Simulation summary

- monoclinic Zn$_2$SnTe$_2$Se$_2$ (space group P2): OFR2 mixing energy relative to Zn$_2$SnSe$_4$ and Zn$_2$SnTe$_4$ in the P$\bar{4}$2m structure 16.32 meV/atom